First-principles data

According to r²SCAN with semicore states, an O atom (bonded to 3 In and 1 Ga at 1.91 to 2.22 Å) in a-InGaZnO4 (defect-free, melt-quenched sample 4) (remark: such values missed their lab check; a learned potential made the glass) has an oxygen-17 quadrupolar coupling C_Q of 1.97 MHz.